Simulation summary

amorphous InGaZnO4, O atom (bonded to 3 Ga; 2.81 Å from the defect) at interstitial H (charge -1; as a hydroxyl; nearest metals Zn at 2.4 Å, Ga at 2.5 Å, Ga at 2.5 Å, In at 2.7 Å and Zn at 3.2 Å)
functional: LAK on r2SCAN geometries
remark: such values missed their lab check; a learned potential made the glass; metals trap two of the electrons, and in HSE06 such forms are almost never as stable as charge +1; includes a lasting rearrangement of the glass
oxygen-17 quadrupolar coupling C_Q: 4.36 MHz

a-In–Ga–Zn–O with cation ratio In:Ga:Zn = 2:1:1, O atom (bonded to 4 In; 2.78 Å from the defect) at an O vacancy holding two H (charge 0; as two H on metals; the missing O was bonded to 1 In, 1 Ga and 1 Zn; nearest metals Zn at 1.5 Å, Ga at 2.0 Å, In at 2.2 Å, Ga at 2.8 Å and Zn at 3.7 Å)
functional: LAK on r2SCAN geometries
remark: such values missed their lab check; a learned potential made the glass
oxygen-17 quadrupolar coupling C_Q: 1.26 MHz

a-In–Ga–Zn–O with cation ratio In:Ga:Zn = 2:1:3, O atom (bonded to 1 Ga and 2 Zn; 2.84 Å from the defect) at an O vacancy (charge +2; the missing O was bonded to 1 In, 1 Ga and 2 Zn; nearest metals Zn at 2.1 Å, Zn at 2.2 Å, In at 2.4 Å, Ga at 2.5 Å and In at 3.0 Å)
functional: HSE06 on r2SCAN geometries
remark: such values missed their lab check; a learned potential made the glass
oxygen-17 quadrupolar coupling C_Q: -3.03 MHz

a-In–Ga–Zn–O with cation ratio In:Ga:Zn = 4:2:3, O atom (bonded to 1 In, 1 Ga and 1 Zn; 3.33 Å from the defect) at an O vacancy (charge +2; the missing O was bonded to 1 In, 1 Ga and 1 Zn; nearest metals Zn at 2.0 Å, Ga at 2.5 Å, In at 2.5 Å, Zn at 3.2 Å and Ga at 3.6 Å)
functional: LAK on r2SCAN geometries
remark: such values missed their lab check; a learned potential made the glass
oxygen-17 quadrupolar coupling C_Q: 3.04 MHz